Calculated properties

When Pd7AuAl8 in Cm is calculated with PET-OMat-S (machine-learned potential), the energy of formation is -0.70 eV per atom.

We ran MACE-MPA-0 (machine-learned potential) on Li4OBrCl in Cmcm and found that its energy of formation is -1.84 eV per atom.

We ran HSE06+D3(BJ) on NbWSe4 in Pmma and found that its energy of formation is -0.79 eV per atom.

When Y3Ga2Ge2 in C2/m is calculated with WC, the energy of formation is -0.83 eV per atom.